{"compound": "BaSi2", "space_group": "P4332", "system": "-1.2% biaxial strain in the (001) plane", "method": "SOGGA", "energy difference ΔE with respect to the unstrained lattice [meV atom⁻¹]": 2.133, "avg. in-plane stress (+ = tension) [GPa]": -1.137}